First-principles data

Task: estimate the r2SCAN on r2SCAN+rVV10 geometries result for a C atom (bonded to 3 H and Hf; one of 2 alike) of intact adsorbed HfCp2Me2 on bare Ru(0001) slab (coverage 0.99 per nm²) (remark: at best metastable, as a reacted form is lower; the hole is probably overscreened in this small cell; a charge-transfer final state, so the main line may lie higher).
Answer: Q_Bader of C (final state, incl. core-hole charge) -1.22 e and number of electrons gained by the adsorbate on core-hole formation from Bader analysis, which overestimates the charge transfer 0.70

Task: estimate the r2SCAN on r2SCAN+rVV10 geometries result for a C atom (bonded to 3 H and Al, and to Ta of the surface; one of 2 alike) of intact adsorbed AlMe3 on TaN(100) (cubic, clean, distorted) (coverage 0.65 per nm²) (remark: the thin slab distorts; the surface is metastable, as it has a lower form).
Answer: Bader charge on C in the ground state -0.70 e, Q_Bader of C (final state, incl. core-hole charge) -1.41 e and number of electrons gained by the adsorbate on core-hole formation from Bader analysis, which overestimates the charge transfer 0.38

Task: estimate the r2SCAN on r2SCAN+rVV10 geometries result for a C atom (in a molecule with no bond to the surface; bonded to 2 H and 2 C; one of 2 alike) of intact adsorbed BuOH on amorphous SiO2 with 4.1 OH per nm² (coverage 0.69 per nm²) (remark: one small patch, and a learned potential made the glass; the surface is metastable, as it has a lower form).
Answer: Bader charge on C in the ground state 0.11 e, Q_Bader of C (final state, incl. core-hole charge) -1.05 e, number of electrons gained by the adsorbate on core-hole formation from Bader analysis, which overestimates the charge transfer 0.06 and CLS_max − CLS_min for C 1s over like atoms (initial state) 0.34 eV

Q: What does r2SCAN on r2SCAN+rVV10 geometries give for a C atom (bonded to H and 2 C, and to Si of the surface; one of 2 alike) of intact adsorbed pyrrole on bare Si(100) slab with p(2×2) dimer buckling (coverage 0.85 per nm²)?
A: The Bader charge on C in the ground state is -0.60 e, the Q_Bader of C (final state, incl. core-hole charge) is -1.22 e and the number of electrons gained by the adsorbate on core-hole formation from Bader analysis, which overestimates the charge transfer is 0.52.

Task: estimate the r2SCAN on r2SCAN+rVV10 geometries result for a C atom (bonded to 3 H and Si; one of 3 alike) of intact adsorbed SiMe3(OEt) on amorphous Al2O3 with 7.2 OH per nm² (coverage 0.90 per nm²) (remark: one small patch, and a learned potential made the glass; the surface is metastable, as it has a lower form).
Answer: Bader charge on C in the ground state -0.68 e, Q_Bader of C (final state, incl. core-hole charge) -1.41 e, number of electrons gained by the adsorbate on core-hole formation from Bader analysis, which overestimates the charge transfer 0.07 and CLS_max − CLS_min for C 1s over like atoms (initial state) 0.26 eV

Q: What does r2SCAN on r2SCAN+rVV10 geometries give for a C atom (in C3H7Cl2Si; bonded to 3 H and C) of the adsorbed product of the step O-H* + Si(nPr)Cl3 → O-Si(nPr)Cl2* + HCl on hydroxylated monoclinic HfO2(-111), with 2.3 terminal OH and 2.3 bridging OH per nm² (coverage 0.76 per nm²) (remark: the product may have lower forms)?
A: The Bader charge on C in the ground state is -0.01 e, the Q_Bader of C (final state, incl. core-hole charge) is -1.09 e and the number of electrons gained by the adsorbate on core-hole formation from Bader analysis, which overestimates the charge transfer is 0.10.

Q: What does r2SCAN on r2SCAN+rVV10 geometries give for a C atom (in C6H18N3Ti; bonded to 3 H and N; C-N 1.46 Å; one of 5 alike) of the adsorbed product of the step Ti(NMe2)4 → Ti(NMe2)3* + NMe2* on bare Mo(110) slab (coverage 0.89 per nm²) (remark: the product may have lower forms)?
A: The Bader charge on C in the ground state is 0.29 e, the Q_Bader of C (final state, incl. core-hole charge) is -0.79 e, the number of electrons gained by the adsorbate on core-hole formation from Bader analysis, which overestimates the charge transfer is 0.61 and the CLS_max − CLS_min for C 1s over like atoms (initial state) is 0.35 eV.

Q: What does DFT-r2SCAN give for C on S's site in 2H-WS2 in P63/mmc (2H polytype, at the measured lattice, charge 0, atom: C with 3 W at 2.02 Å and 1 S at 2.62 Å, part of the defect)?
A: The ground-state Bader charge of C is -0.98 e.